[Ti(NO2)(OH)3(H2O)](aq), distorted octahedral, singlet, ligand bound by 2 O; ligand, in any protonation state: nitrite / ωB97M-V/SMD//B3LYP-D4 with no outer waters / lowest Wiberg bond order from Ti to the ligand's O: 0.25 / highest Wiberg bond order from Ti to the ligand's O: 0.30 / min. Ti–O(hydroxo) Wiberg bond order (WBO): 0.97 / max. WBI(Ti–OH): 1.08 / titanium–water Wiberg bond order (WBO): 0.27